Calculated properties

According to HSE06@PBE, the Cd2 Te3 Zn1 (100) surface in Imm2 (4.5 Å thick layer) has an E<sub>vac</sub> − E<sub>CBM</sub> of 3.04 eV.
At the rev-vdW-DF2 level, a (111) slab of diamond (carbon) (8.2 Å film with H-terminated surfaces) shows an E<sub>vac</sub> − E<sub>CBM</sub> of 1.41 eV.
According to PBEsol, the Ag1 F4 La1 (11-20) surface in R-3m (4.1 Å thick layer) has an E<sub>vac</sub> − E<sub>CBM</sub> of 3.04 eV.
At the PW91 level, the zinc-blende copper monobromide (110) surface (15.8 Å thick layer) (remark: doubtful: the cells may differ in a second way, such as a distortion that only some of them made, so their differences needn't come from the stated change) shows an E<sub>vac</sub> − E<sub>CBM</sub> of 4.18 eV.
Measurements on the (110) surface of AlSb (F-43m) find an electron affinity of 3.65 eV (single crystal, (110) face, photoelectric threshold minus gap). According to optB86b-vdW, the aluminium antimonide (110) surface (17.5 Å thick layer) has an E<sub>vac</sub> − E<sub>CBM</sub> of 4.32 eV.
At the PBE level, a sheet of rhombohedral bismuth triselenide (2-layer slab) shows an E<sub>vac</sub> − E<sub>CBM</sub> of 5.07 eV.
At the optB88-vdW level, the Al2 In1 P3 (100) surface in I-4m2 (7.9 Å thick layer) shows an E<sub>vac</sub> − E<sub>CBM</sub> of 4.45 eV.
According to PBE, the C1 O4 Si1 (110) surface in C222<sub>1</sub> (13.5 Å thick layer) has an E<sub>vac</sub> − E<sub>CBM</sub> of 5.47 eV.
According to rVV10, the Ga1 In2 P3 (010) surface in Imm2 (18.2 Å thick layer) has an E<sub>vac</sub> − E<sub>CBM</sub> of 4.28 eV.
At the HSE06 level, the elemental silicon-XII (10-10) surface (3.4 Å film with H-terminated surfaces) shows an E<sub>vac</sub> − E<sub>CBM</sub> of 2.39 eV.
According to PBE, a neutral Te vacancy defect (3-fold site) in a sheet of dibismuth tritelluride (35-atom supercell) has an E<sub>vac</sub> − E<sub>CBM</sub> of 4.34 eV.
At the PBEsol level, the (100) surface of YSc2InN4 in I-4m2 (6.9 Å film) shows an E<sub>vac</sub> − E<sub>CBM</sub> of 2.90 eV.